First-principles data

We ran r2SCAN+rVV10 on TlSCN in Pbcm and found that its volume per atom is 20.8 Å^3/atom. When rucklidgeite (PbBi2Te4) in R-3m is calculated with DFT-HSE06, the calculated E_g (direct) is 0.79 eV. We ran G₀W₀@r2SCAN (with r2SCAN's spin-orbit coupling added) on GaSi3P in R3m and found that its calculated direct bandgap E_g,dir (G0W0 with SOC) is 1.88 eV and its calculated energy difference between the lowest direct and fundamental quasiparticle gaps (G₀W₀ including spin–orbit coupling) is 0.50 eV. When cubic perovskite CsHgF3 is calculated with r2SCAN+rVV10, the formation energy from the elements is -2.25 eV atom⁻¹.